Experiment gives Pb3O2(CO3) (Pnma) a formation enthalpy of -1142 kJ/mol (298 K). With r2SCAN+rVV10, we obtain for Pb3O2(CO3) [No. 62] an energy of formation of -1.42 eV/atom.
Calculations on Ag2Al2GeS6 [C2/m] with r²SCAN yield a hydrostatic bulk modulus of 12.5 GPa.
With r²SCAN, we obtain for La2In2Si [No. 63] a net moment of 0.09 μB/atom.
Calculations on EuNi2P4 [Fddd] with r²SCAN yield a net moment of 0.00 μB/atom.